Calculated properties

Task: estimate the r2SCAN result for tetragonal As4BeCdGe2 (I-4, tetragonal).
Answer: formation enthalpy -0.16 eV/atom

Task: estimate the optB86b-vdW result for tetragonal Mg2MoPt3 (P4/mmm, tetragonal) (remark: doubtful: it includes the strain energy of another functional's geometry).
Answer: formation enthalpy -0.65 eV/atom

Task: estimate the HSE06 result for tetragonal Ca2PtSn (P4/mmm, tetragonal) (remark: doubtful: it includes the strain energy of another functional's geometry).
Answer: formation enthalpy -0.76 eV/atom

Task: estimate the PBEsol result for trigonal C4Mo2SiTa (P3m1, trigonal).
Answer: formation enthalpy 0.13 eV/atom

Task: estimate the vdW-DF result for cubic Cu7Ge (Fm-3m, cubic).
Answer: formation enthalpy 0.04 eV/atom

Task: estimate the r2SCAN result for GaAl3P3Sb (Amm2).
Answer: formation enthalpy -0.50 eV/atom

Task: estimate the PBEsol+D3(BJ) result for cubic Ba2BiInO6 (Fm-3m, cubic) (remark: doubtful: it includes the strain energy of another functional's geometry).
Answer: formation enthalpy -2.07 eV/atom

Task: estimate the TM result for hexagonal GaN2SiV4 (P-6m2, hexagonal) (remark: doubtful: it includes the strain energy of another functional's geometry).
Answer: formation enthalpy -0.86 eV/atom